Relaxed structures from a DFT study of these cases:
- bulk polar (Pca21) Hf0.5Zr0.5O2; ordered alloy, stress-free
- bulk rock-salt TiN; stress-free
- a shorted capacitor of polar (Pca21) Hf0.5Zr0.5O2 (001) between Ti-ended TiN(111) electrodes; 8 cation planes thick, ordered alloy, rock-salt TiN strained to fit the film, abrupt single-domain model

They can include metastable forms, forms that only their symmetry keeps from distorting, and reference structures, such as a clean host or a free molecule. Many lattices were held, and may come from another functional. Learned potentials proposed many of the starting structures, and made any amorphous part.

A periodic stack of film and electrode (21 Hf, 30 N, 6 Nb, 99 O, 40 Ti and 21 Zr atoms), relaxed in r2SCAN+rVV10 with its third lattice vector free:
217
Lattice="5.2453 0 0 0.0046 15.1053 0 -0.6778 1.4346 30.0063" pbc="T T T"
Hf 5.205 9.901 0.028
Zr 2.581 12.558 0.054
O 0.805 1.482 0.701
O 3.462 5.896 0.658
O 0.831 6.565 0.717
O 3.425 0.8 0.787
O 3.478 10.942 0.77
O 0.84 11.53 0.77
O 4.091 3.465 1.056
O 1.454 3.911 1.068
O 4.113 8.528 1.109
O 1.456 13.94 1.127
O 1.475 8.934 1.22
O 4.13 13.575 1.195
Hf 0.206 2.512 2.431
Zr 2.835 4.885 2.429
Hf 0.24 7.566 2.486
Zr 2.848 9.919 2.521
Hf 0.227 12.594 2.499
Zr 2.845 14.943 2.514
O 4.596 0.854 3.227
O 1.951 1.544 3.169
O 4.601 5.872 3.161
O 1.975 6.572 3.175
O 4.63 10.899 3.222
O 1.996 11.625 3.198
O 3.89 3.508 3.659
O 1.249 3.895 3.664
O 3.919 8.524 3.709
O 1.275 8.929 3.748
O 3.917 13.564 3.74
O 1.261 13.967 3.726
Zr 2.507 2.515 4.983
Hf 5.131 4.859 4.969
Zr 2.513 7.546 5.021
Hf -0.105 9.895 5.027
Zr 2.518 12.588 5.038
Hf 5.133 14.935 5.019
O 3.363 0.799 5.68
O 0.748 1.525 5.706
O 3.378 5.828 5.665
O 0.74 6.556 5.693
O 3.372 10.861 5.687
O 0.747 11.594 5.722
O 4.089 3.484 6.224
O 1.442 3.896 6.224
O 4.084 8.516 6.259
O 1.443 8.922 6.27
O 4.087 13.558 6.272
O 1.44 13.966 6.268
Hf 0.225 2.532 7.517
Zr 2.848 4.867 7.521
Hf 0.227 7.559 7.534
Hf 0.23 12.602 7.547
Zr 2.85 14.948 7.547
Zr 2.849 9.905 7.551
O 4.618 0.827 8.22
O 1.984 1.562 8.198
O 4.613 5.858 8.219
O 1.992 6.589 8.191
O 4.626 10.891 8.226
O 1.998 11.631 8.207
O 3.917 3.492 8.769
O 1.274 3.906 8.77
O 3.925 8.526 8.789
O 1.279 8.93 8.792
O 3.926 13.568 8.794
O 1.283 13.974 8.801
Zr 2.503 2.524 10.062
Hf -0.12 4.852 10.051
Zr 2.514 7.547 10.067
Hf -0.104 9.889 10.063
Zr 2.52 12.598 10.077
Hf -0.111 14.934 10.064
O 3.365 0.803 10.727
O 0.735 1.535 10.743
O 3.37 5.828 10.725
O 3.378 10.865 10.722
O 0.739 6.552 10.756
O 0.75 11.599 10.756
O 4.068 3.49 11.307
O 1.422 3.893 11.305
O 4.088 8.518 11.313
O 1.44 8.924 11.313
O 4.085 13.561 11.317
O 1.441 13.974 11.327
Hf 0.199 2.529 12.586
Zr 2.818 4.868 12.594
Hf 0.224 7.537 12.598
Zr 2.851 9.896 12.575
Hf 0.239 12.624 12.58
Zr 2.851 14.976 12.61
O 4.621 0.815 13.283
O 1.957 1.556 13.266
O 4.566 5.887 13.335
O 1.983 6.592 13.258
O 4.612 10.933 13.292
O 1.987 11.609 13.261
O 3.859 3.497 13.838
O 1.209 3.903 13.838
O 3.944 8.563 13.827
O 1.292 8.929 13.838
O 3.938 13.571 13.838
O 1.303 13.956 13.866
Zr 2.573 7.578 15.116
Hf -0.058 9.941 15.075
Zr 2.562 12.568 15.102
Hf -0.09 14.888 15.13
Zr 2.366 2.593 15.188
Hf -0.257 4.766 15.185
O 3.402 0.826 15.782
O 0.822 6.517 15.816
O 3.436 10.874 15.833
O 0.844 11.595 15.842
O 0.725 1.468 15.866
O 3.38 5.882 15.9
O 3.902 3.372 16.331
O 1.262 3.985 16.331
O 4.193 8.547 16.32
O 1.522 9.017 16.36
O 4.129 13.463 16.366
O 1.527 13.967 16.41
Nb 4.624 1.834 17.46
Nb 2.011 5.48 17.472
Nb 0.499 7.655 17.572
Nb 3.076 9.802 17.589
Nb 0.411 12.666 17.606
Nb 3.104 14.812 17.621
O 4.584 11.005 18.271
O 0.924 1.473 18.737
O 4.136 8.366 18.702
O 1.914 11.631 18.7
O 3.538 5.758 18.787
O 3.682 2.916 18.907
O 1.075 4.357 18.908
O 1.641 8.95 18.883
O 4.266 13.529 18.889
Ti 2.744 7.282 19.95
Ti 0.057 15.068 19.873
Ti 2.738 1.433 19.993
Ti 0.139 2.901 20.11
Ti 2.76 4.329 20.124
Ti 0.128 5.777 20.056
Ti 0.095 11.922 20.052
Ti 2.598 13.369 20.071
Ti 0.08 8.793 20.211
Ti 2.622 10.406 20.151
N 0.98 7.337 21.243
N 3.523 8.868 21.244
N 0.9 10.359 21.235
N 3.588 11.898 21.2
N 0.883 13.454 21.162
N 3.567 14.947 21.162
N 0.959 1.357 21.272
N 3.59 2.854 21.348
N 3.594 5.858 21.312
N 0.979 4.365 21.357
Ti 1.803 14.918 22.339
Ti 4.43 1.336 22.411
Ti 1.815 5.883 22.447
Ti 4.437 7.383 22.439
Ti 4.42 10.396 22.439
Ti 1.821 11.917 22.392
Ti 4.47 13.42 22.366
Ti 1.821 2.841 22.491
Ti 4.451 4.377 22.496
Ti 1.864 8.862 22.483
N 2.693 1.329 23.64
N 0.067 11.912 23.621
N 2.689 13.426 23.598
N 0.067 14.934 23.617
N 0.07 2.845 23.677
N 2.705 4.364 23.694
N 0.091 5.867 23.696
N 2.702 7.364 23.694
N 0.062 8.87 23.68
N 2.701 10.374 23.655
Ti 3.546 11.894 24.847
Ti 0.961 1.321 24.873
Ti 3.595 2.84 24.926
Ti 3.57 5.875 24.945
Ti 0.956 10.401 24.867
Ti 0.942 13.428 24.858
Ti 3.529 14.938 24.852
Ti 0.964 4.35 24.961
Ti 0.949 7.377 24.951
Ti 3.573 8.879 24.958
N 1.846 11.917 26.029
N 4.464 13.403 26.017
N 1.805 14.917 26.043
N 4.406 1.323 26.094
N 1.806 2.834 26.106
N 4.469 4.371 26.135
N 4.428 7.382 26.143
N 1.811 8.889 26.122
N 4.437 10.393 26.107
N 1.851 5.849 26.179
Ti 0.131 11.885 27.129
Ti 2.731 13.409 27.104
Ti 0.075 14.937 27.145
Ti 2.565 1.319 27.225
Ti 0.007 2.831 27.236
Ti 2.747 4.286 27.225
Ti 0.098 5.889 27.215
Ti 2.637 10.416 27.237
Ti 2.704 7.364 27.267
Ti 0.095 8.883 27.269
O 3.647 11.973 28.301
O 1.024 13.436 28.299
O 3.566 2.693 28.457
O 3.438 14.953 28.534
O 0.78 16.35 28.493
O 0.769 10.483 28.582
Hf 4.415 16.43 29.932
Zr 1.862 3.887 29.981
Hf 4.491 6.376 29.989
Zr 1.838 8.962 29.966

A periodic stack of film and electrode (21 Hf, 30 N, 6 Nb, 99 O, 40 Ti and 21 Zr atoms), relaxed in r2SCAN+rVV10 with its third lattice vector free:
217
Lattice="5.2453 0 0 0.0046 15.1053 0 0.5453 2.2085 29.9517" pbc="T T T"
Nb 5.098 0.065 0.102
Nb 5.009 10.121 0.218
O 3.528 0.884 0.641
O 0.727 11.716 0.609
O 3.605 5.62 0.691
O 0.989 6.799 0.75
O 3.397 11.085 0.684
O 0.844 1.363 0.95
O 1.255 4.105 1.049
O 4.109 13.681 1.042
O 4.009 8.63 1.107
O 1.444 13.972 1.071
O 1.213 9.256 1.209
O 3.789 3.33 1.371
Zr 2.727 15.182 2.329
Hf 0.127 2.686 2.392
Hf 0.206 7.681 2.442
Zr 2.733 9.994 2.428
Hf 0.15 12.732 2.404
Zr 2.854 4.905 2.527
O 4.465 1.037 3.237
O 4.524 6.039 3.248
O 1.899 6.649 3.225
O 4.533 11.041 3.152
O 1.873 11.684 3.163
O 1.846 1.595 3.328
O 3.789 13.743 3.615
O 1.213 3.999 3.689
O 3.838 8.685 3.689
O 1.205 9.011 3.726
O 1.147 14.063 3.656
O 3.873 3.658 3.835
Hf 5.084 10.04 4.944
Zr 2.465 12.73 4.907
Hf 5.072 15.096 4.916
Zr 2.452 2.611 5.006
Hf 5.114 4.985 5.003
Zr 2.485 7.651 4.966
O 3.345 11.04 5.678
O 0.72 11.691 5.72
O 3.358 0.966 5.764
O 0.703 1.598 5.808
O 3.374 5.994 5.752
O 0.742 6.654 5.779
O 4.076 8.685 6.237
O 1.429 9.037 6.243
O 4.066 13.708 6.205
O 1.428 14.065 6.213
O 4.072 3.65 6.307
O 1.417 3.997 6.253
Hf 0.164 2.641 7.537
Zr 2.798 4.997 7.519
Hf 0.187 7.704 7.497
Zr 2.798 10.061 7.475
Hf 0.183 12.736 7.467
Zr 2.788 15.063 7.493
O 1.928 11.739 8.234
O 4.512 0.997 8.325
O 1.92 1.644 8.273
O 4.539 6.054 8.304
O 1.911 6.689 8.286
O 4.558 11.069 8.258
O 3.843 3.66 8.802
O 1.209 4.012 8.787
O 3.854 8.703 8.777
O 1.218 9.057 8.787
O 3.853 13.714 8.776
O 1.201 14.086 8.777
Hf 5.106 5.008 10.022
Zr 2.494 7.691 10.028
Hf 5.097 10.04 10.015
Zr 2.469 12.73 10.031
Zr 2.483 2.607 10.052
Hf 5.071 15.058 10.05
O 0.687 1.636 10.776
O 3.385 6.037 10.823
O 3.364 11.04 10.792
O 0.739 11.689 10.788
O 3.372 0.98 10.897
O 0.766 6.641 10.871
O 4.059 3.67 11.281
O 1.418 4.001 11.316
O 4.098 8.681 11.331
O 1.449 9.036 11.333
O 4.04 13.704 11.344
O 1.405 14.074 11.321
Hf 5.398 2.671 12.53
Zr 2.802 5.007 12.548
Hf 5.433 12.702 12.549
Hf 5.472 7.703 12.576
Zr 2.839 10.046 12.572
Zr 2.77 15.019 12.68
O 1.832 1.647 13.186
O 1.943 11.719 13.34
O 4.556 6.071 13.419
O 1.915 6.644 13.443
O 4.6 11.004 13.357
O 4.399 1.153 13.596
O 3.894 3.682 13.757
O 1.273 3.959 13.846
O 1.128 14.085 13.828
O 3.932 8.645 13.884
O 1.315 9.051 13.889
O 3.931 13.581 13.865
Zr 2.582 2.408 14.947
Hf 5.168 4.947 15.044
Hf 5.101 9.984 15.107
Zr 2.4 12.834 15.097
Zr 2.509 7.688 15.159
Hf 4.808 15.022 15.18
O 0.965 1.326 15.985
O 3.779 11.334 16.021
O 1.223 6.25 16.119
O 1.138 11.357 16.075
O 3.91 3.812 16.169
O 3.852 6.327 16.151
O 0.962 13.825 16.331
O 1.295 3.717 16.378
O 1.204 8.823 16.413
O 3.874 8.836 16.409
O 3.734 1.339 16.478
O 3.697 13.791 16.586
Zr 2.227 15.218 17.226
Hf 5.123 2.684 17.435
Zr 2.568 5.043 17.423
Hf 5.187 7.439 17.374
Hf 5.076 12.374 17.411
Zr 2.541 10.139 17.52
O 3.403 3.012 18.69
O 0.744 10.755 18.651
O 3.402 12.004 18.688
O 0.831 16.438 18.709
O 0.71 13.585 18.865
O 3.305 15.093 18.959
Ti 1.66 3.016 20.011
Ti 4.195 4.522 19.974
Ti 1.558 6.067 19.988
Ti 4.16 7.522 20.045
Ti 1.518 9.098 20.029
Ti 4.239 10.523 19.989
Ti 4.174 1.496 20.09
Ti 1.616 12.057 20.065
Ti 4.196 13.589 20.11
Ti 1.539 15.086 20.142
N 5.099 3.01 21.132
N 2.455 4.529 21.133
N 5.062 6.03 21.099
N 2.404 7.56 21.096
N 5.038 9.042 21.137
N 2.466 10.556 21.162
N 5.087 12.067 21.158
N 2.438 13.584 21.206
N 5.046 15.093 21.221
N 2.45 16.61 21.191
Ti 0.689 4.528 22.308
Ti 3.307 6.016 22.324
Ti 0.679 7.534 22.317
Ti 3.3 9.057 22.319
Ti 0.682 10.56 22.344
Ti 3.327 3.019 22.355
Ti 3.328 12.074 22.363
Ti 0.712 13.583 22.394
Ti 3.337 15.1 22.391
Ti 0.713 16.609 22.372
N 1.568 3.021 23.591
N 4.204 4.532 23.567
N 1.566 6.035 23.568
N 4.188 7.536 23.565
N 1.567 9.043 23.569
N 4.2 10.549 23.576
N 1.569 12.067 23.589
N 4.197 13.587 23.602
N 1.574 15.108 23.624
N 4.2 16.62 23.608
Ti 5.031 3.025 24.827
Ti 2.452 4.525 24.825
Ti 5.069 6.039 24.808
Ti 2.472 7.539 24.779
Ti 5.077 9.03 24.799
Ti 2.453 10.57 24.813
Ti 5.032 12.071 24.795
Ti 5.056 15.102 24.838
Ti 2.448 13.589 24.851
Ti 2.45 16.624 24.865
N 3.351 3.022 25.997
N 0.714 4.51 26.015
N 3.311 6.031 25.987
N 0.664 7.534 25.987
N 3.301 9.054 25.957
N 0.714 10.568 25.989
N 3.35 12.078 25.969
N 0.704 13.587 26.037
N 3.281 15.093 26.047
N 0.685 16.621 26.056
Ti 4.194 4.513 27.124
Ti 4.198 10.567 27.071
Ti 1.683 12.056 27.132
Ti 4.18 13.584 27.106
Ti 1.695 3.052 27.183
Ti 1.548 6.06 27.176
Ti 4.081 7.562 27.168
Ti 1.556 9.018 27.175
Ti 4.124 16.594 27.166
Ti 1.6 15.105 27.325
O 5.167 2.951 28.271
O 2.519 4.604 28.342
O 5.036 9.047 28.338
O 2.452 10.586 28.276
O 5.155 12.038 28.316
O 2.46 13.49 28.314
O 5.059 6.05 28.364
O 4.855 15.101 28.413
O 2.349 16.72 28.465
Nb 3.138 9.067 29.447
Nb 3.249 6.147 29.535
Nb 0.883 7.538 29.551
Nb 3.022 14.962 29.625
